Simulation summary

Compound; Case; Functional; Remark; Result
normally bonded Si-Si pair close to the interface in SiO₂-on-Si(001) model 2; 1.9 Å into Si from interface 1, site bonded to 2 O and 2 Si; HISS; "one site in one model; one charge is only metastable; the same calculation in HSE06 missed its lab check"; "transition level above valence band of Si (+2/+1) -0.09 eV; transition level above valence band of Si (+2/0) -0.71 eV; transition level above valence band of Si (+1/0) -1.33 eV"
Si dangling bond (backed by three Si) near the interface of HfO2/SiO2 on Si(001) (model 2); 0.8 Å beneath the top (001) surface of Si in contact with SiO₂, interface 1; HISS; "one site in one model; the same calculation in HSE06 failed its lab check"; "transition level above valence band of Si (+1/0) 0.15 eV; transition level above valence band of Si (0/-1) 1.16 eV"
an N dangling bond (backed by two Si) near the interface of Si3N4 on Si(001); 0.1 Å into the Si from interface 2; HISS; "one site in one model; the same calculation in HSE06 failed its lab check"; transition level above valence band of Si (0/-1) 0.19 eV